niobium sulfide Nb2S5 (Cmmm, No. 65) by DFT (PBE) -> V/N 24.8 Å^3/atom
delafossite CuTaN2 (R-3m) by MACE-MPA-0+D3(BJ) (machine-learned potential) -> formation energy -0.62 eV per atom
ordered Ge0.25Si0.75O2 (C2, No. 5) by SevenNet-l3i5 (machine-learned potential) -> lowest zone-center optical phonon frequency (negative if imaginary) 45.99 cm⁻¹
Ge2Si2Ti3V (Pmmm, No. 47), at 4 GPa by PET-OMAD-S (machine-learned potential) (remark: without LO-TO splitting) -> highest phonon wavenumber at q = 0 (without LO–TO splitting) 373 cm⁻¹
magnesium zinc oxide Mg2ZnO3 (P-3m1, No. 164), +1% uniaxial strain parallel to [0001] by DFT (PBE) -> mean transverse normal strain -0.196 %
titanium monosilicide (Cmmm, No. 65), (001) biaxial strain, ε = +0.75% by DFT (PBEsol) -> maximum first-shell bond length around titanium 2.796 angstrom, (001) out-of-plane strain -0.596 %
chalcopyrite cadmium silicon arsenide (I-42d, No. 122) by DFT-LDA -> V/N 23.2 Å^3/atom
rock-salt NaF (Fm-3m) by PBE0@PBE -> calculated band-gap energy 9.27 eV; vs observed: band gap = 11.5 eV
cobalt nickel silicide CoNi2Si6 (Immm, No. 71) by GFN1-xTB (tight binding) -> V/N 14.4 Å^3/atom
barium vanadium chromium oxide Ba2VCrO6 (P4/mmm, No. 123) by LDA+U -> density of electronic states g(E) within roughly 0.2 eV on either side of the Fermi level 0.269 states/eV per atom, spin polarisation near the Fermi level 99.97 %, highest spin magnetic moment among all atomic sites 2.173 Bohr magnetons
hafnium germanate (P-4m2, No. 115) by DFT (PBE) (remark: without LO-TO splitting) -> highest phonon wavenumber at q = 0 (without LO–TO splitting) 717 cm⁻¹
Ru-Pt-Ni-Al compound RuPtNi2Al8 (C2, No. 5), [010], [100] shear strain component = +2.25% by DFT (PBE) -> density of electronic states g(E) within roughly 0.4 eV on either side of the Fermi level 0.453 states/eV per atom, ΔE vs. the undeformed cell 1.248 meV/atom, shear stress 1.165 GPa